First-principles data

Calculations on one HF molecule on free-standing monolayer 1H-MoS2 with a vacancy of one Mo and three of its S neighbours (cut from the upper face) with RPBE-D3(0) on r2SCAN+rVV10 geometries (remark: r2SCAN+rVV10 missed its lab check on the few such cases measured; the defect has reconstructed, with an atom moved to another site; one such state, which may not be the lowest) yield a reaction energy for dissociative chemisorption from the gas phase of -0.13 eV.